Calculated properties

aqueous [TaO(C4H5O4)(OH)2(H2O)2] complex, octahedral, singlet, ligand bound by 1 carboxyl O, protonated at carboxyl O; ligand, in any protonation state: succinate / B3LYP-D4/C-PCM with 12 explicit outer waters / mean bond length from Ta to the ligand's carboxyl O 2.086 Å / mean bond length from Ta to oxo 1.785 Å / mean bond length from Ta to hydroxide 1.934 Å / mean bond length from Ta to water 2.286 Å / number of hydrogen bonds donated to the outer waters 5 / number of hydrogen bonds accepted from the outer waters 5
aqueous [Ta(C7H3NO4)(OH)3(H2O)] complex, pentagonal bipyramidal, singlet, ligand bound by 2 carboxyl O and 1 ring N; ligand, in any protonation state: dipicolinate / B3LYP-D4/C-PCM with 12 explicit outer waters / mean bond length from Ta to the ligand's carboxyl O 2.154 Å / mean bond length from Ta to the ligand's ring N 2.295 Å / mean bond length from Ta to hydroxide 1.943 Å / mean bond length from Ta to water 2.193 Å / number of hydrogen bonds donated to the outer waters 5 / number of hydrogen bonds accepted from the outer waters 5